Task: estimate the MACE-MPA-0 (machine-learned potential) result for a neutral Ti vacancy in Zr4TiNbN6 [P3m1] (48-atom cell, from the pure elements).
Answer: E_f 3.0 eV

Q: What does r2SCAN+SOC give for a neutral Ti(Te) center (next to 3 Hf) in a sheet of Hf2Te6Ti (27-atom cell, from the pure elements) (remark: doubtful: it includes the strain energy of another functional's geometry)?
A: The E_f is 4.0 eV.

Task: estimate the DFT-r2SCAN result for a neutral V(Te) center in BiPt2Te3 [P-3m1] (36-atom cell, from the pure elements).
Answer: E_f 1.9 eV

Q: What does MACE-MPA-0 (machine-learned potential) give for a neutral V(Sc) center in As2ScY2 [P4/mbm] (30-atom cell, from the pure elements)?
A: The E_f is 1.6 eV.

Task: estimate the DFT-HSE06 result for a neutral Y(La) center in AsLaSbY [R3m] (28-atom cell, from the pure elements) (remark: doubtful: it includes the strain energy of another functional's geometry).
Answer: E_f 0.3 eV

Q: What does MACE-MPA-0 (machine-learned potential) give for a neutral V(Ga) center in CuGa2Hf6 [P-62m] (27-atom cell, from the pure elements)?
A: The E_f is 2.8 eV.

Q: What does DFT-HSE06 give for a neutral V(Sn) center in O6Sn2Zr [P-31m] (27-atom cell, from the pure elements) (remark: doubtful: it includes the strain energy of another functional's geometry)?
A: The E_f is 12.6 eV.

Task: estimate the MACE-MPA-0 (machine-learned potential) result for a neutral Ta(Al) center in Al2TaZn [P4/mmm] (32-atom cell, from the pure elements).
Answer: E_f 0.4 eV